Computed values

Calculations on La8Pt2Se2TeS3 (C2/m) (-2.25% biaxial strain in the (100) plane) with r2SCAN yield a cell volume per atom of 27.2 Å3/atom.
With LDA, we obtain for tetragonal Fe$_2$WCSn (P4/mmm) (-2% (001) biaxial strain) (remark: doubtful) a cell volume per atom of 11.8 Å3/atom.
Calculations on Y4InGaN2 (P-6m2) with MS0 yield a cell volume per atom of 20.4 Å3/atom.
With PBEsol, we obtain for Sr3CuMoO6 (C2/c) a cell volume per atom of 14.1 Å3/atom.